LDA predicts that CsYSe₂ (R3̄m, #166) (lattice parameters set to CsLaSe₂ values) has a calculated band gap of 1.95 eV.